Calculated properties

Cd₃Mg₂S₄Se(11-20) slab (R3m, #160), 4.1 Å thick layer
functional: GGA-PBEsol
E_vac − E_CBM: 3.72 eV

Al₂Se₃(110) slab (Imm2, #44), 14.5 Å thick layer
functional: BLYP
E_vac − E_CBM: 3.53 eV

CsCl-type CsH (Pm-3m), (110) surface, 7.9 Å film
functional: r²SCAN
remark: doubtful: the cell, or its vacuum, may be too small for this result
E_vac − E_CBM: 0.40 eV

ZnAs2 (P21/c), (001) surface, 11.7 Å film
functional: HSE12
E_vac − E_CBM: 4.57 eV